Within r2SCAN, monoclinic Ni1 S4 Ti2 in C2/m is found to have a formation energy of -1.3 eV/atom.
Within r2SCAN, orthorhombic Li1 P5 in Pna21 is found to have a formation energy of -0.3 eV/atom.